DFT results

compound  symmetry  system  method  remark  result
ordered In0.5Ga0.5AlO3  R3  -  PBEsol  -  electron effective mass 0.29 m_e
W12PS11Se12  -  two-dimensional (2D) nanosheet  HSE06  doubtful  electron affinity 4.89 eV